{"compound": "Ca₂Sr", "space_group": "P3̄m1", "method": "DFT-r2SCAN", "interband ε2 (0.5 eV)": 58, "interband ε2 (0.75 eV)": 33, "interband ε2 (1 eV)": 20, "interband ε2 (1.25 eV)": 16, "interband ε2 (1.5 eV)": 12, "interband ε2 (2 eV)": 4.0}
{"compound": "Ag₂SbTe₃", "space_group": "Immm", "method": "r2SCAN+rVV10", "interband ε2 (0.5 eV)": 41, "interband ε2 (0.75 eV)": 32, "interband ε2 (1 eV)": 33, "interband ε2 (1.25 eV)": 22, "interband ε2 (1.5 eV)": 19, "interband ε2 (2 eV)": 22}
{"compound": "Ga₃Sc₂Zn₃", "space_group": "Pmmm", "method": "DFT-r2SCAN", "interband ε2 (0.5 eV)": 37, "interband ε2 (0.75 eV)": 28, "interband ε2 (1 eV)": 24, "interband ε2 (1.25 eV)": 23, "interband ε2 (1.5 eV)": 25, "interband ε2 (2 eV)": 29}
{"compound": "B₃CoNb", "space_group": "Cmcm", "method": "DFT-r2SCAN", "interband ε2 (3 eV)": 17, "interband ε2 (5 eV)": 11}
{"compound": "HfAu6Zn6", "space_group": "P6/mmm", "method": "DFT-r2SCAN", "interband ε2 (0.5 eV)": 77, "interband ε2 (0.75 eV)": 67, "interband ε2 (1 eV)": 60, "interband ε2 (1.25 eV)": 47, "interband ε2 (1.5 eV)": 37, "interband ε2 (2 eV)": 25}
{"compound": "AuCu₂Mg", "space_group": "Pmmn", "method": "DFT-r2SCAN", "interband ε2 (0.5 eV)": 51, "interband ε2 (0.75 eV)": 48, "interband ε2 (1 eV)": 36, "interband ε2 (1.25 eV)": 16, "interband ε2 (1.5 eV)": 12, "interband ε2 (2 eV)": 9.0}
{"compound": "YPtCu", "space_group": "Cmcm", "method": "DFT-r2SCAN", "interband ε2 (3 eV)": 12, "interband ε2 (5 eV)": 6.7}
{"compound": "BNi₆Y₂", "space_group": "Fm3̄m", "method": "DFT-r2SCAN", "interband ε2 (3 eV)": 14, "interband ε2 (5 eV)": 6.1}